Calculated properties

Calculations on trigonal Gd<sub>2</sub>SnO<sub>2</sub>Cl<sub>4</sub> (P-3m1) with r²SCAN+rVV10 yield a computed VBM–CBM gap of 3.06 eV. With r²SCAN+rVV10, we obtain for monoclinic ordered Sn<sub>0.5</sub>Ge<sub>0.5</sub>F<sub>2</sub> (P2<sub>1</sub>) a highest zone-centre vibrational wavenumber excluding the longitudinal-optical (LO) shift of 501 1/cm, a position of the strongest Raman peak between 120 and 400 cm⁻¹ of 387 1/cm, a scattering efficiency S of the strongest band at Raman shifts from 120 to 400 cm⁻¹ of 53.8 10⁻⁹ per cm and steradian, a combined scattering efficiency of all Raman peaks from 120 to 400 cm⁻¹ (longitudinal optical phonons omitted) of 232.8 10⁻⁹ per cm and steradian and a peak area of the strongest Raman mode in the 120–400 cm⁻¹ region normalized to the area of the entire spectrum of 13 %. With r²SCAN, we obtain for monoclinic Ca<sub>2</sub>P<sub>2</sub>Se<sub>6</sub> (P2<sub>1</sub>/c) a formation enthalpy of -1.06 eV/atom. Calculations on trigonal NaZr<sub>2</sub>S<sub>3</sub>Cl<sub>3</sub> (P31m) with r²SCAN+rVV10 yield a magnetic moment of 0.00 μB/atom.